Simulation summary

GGA-PBE gives the tungsten rhenium oxide WReO6 in P4/mmm, #123 (at 9 GPa) an electronic density of states at the Fermi level N(EF) of 0.166 states/eV per atom.

GGA-PBEsol predicts that the platinum nickel silicide PtNiSi2 in P4mm, #99 has a mass density of 9.953 g/cc, a nearest-neighbor distance averaged over all atoms of 2.350 Å, an a of 3.266 Å, a c-axis lattice parameter of 4.847 Å and an average distance from the Pt site to its 10 nearest neighbors of 2.608 Å.

GGA-PBEsol predicts that a two-dimensional (2D) nanosheet of ScGeGaTe4 (on the lattice of ScGeSbTe4) has a nearest-neighbor distance averaged over all atoms of 2.822 Å, an out-of-plane distance between the outermost atoms of 10.30 Å and an average distance from the Ga site to its 6 nearest neighbors of 2.847 Å.

SevenNet-0 (machine-learned potential) gives GaB3N3P in P3m1, #156 (remark: doubtful: it includes the strain energy of another functional's geometry) an E_form of -0.03 eV atom⁻¹.